Computed values

r²SCAN predicts that an ordered alloy with rhodium at a site fraction x = 1/16 on the tungsten sublattice of W [Im-3m, cubic] (W15Rh (Pm-3m), neutral cell, [100] uniaxial tension with lateral and shear stresses relaxed) has a spacing of the W-W neighbours stretched most by the load at 12.5% strain in tension of 3.627 Å, a spacing of the W-W neighbours stretched most by the load at 13.9% strain in tension of 3.667 Å, a spacing of the W-W neighbours stretched most by the load at 15% strain in tension of 3.701 Å, a spacing of the W-W neighbours stretched most by the load at 16.2% strain in tension of 3.715 Å and a spacing of the W-W neighbours stretched most by the load at 17.5% strain in tension of 3.720 Å.